| Crystal | System | Theory | Entropy at 298 K and 1 bar relative to the separated reactants [J/(mol K)] |
|---|---|---|---|
| pre-reaction complex of the gas-phase oxidative addition Ru(C6H6) + PH3 → RuH(C6H6)(PH2) | spin triplet | ωB97X-D3(BJ) (ωB97X-V for some structures) | -130.9 |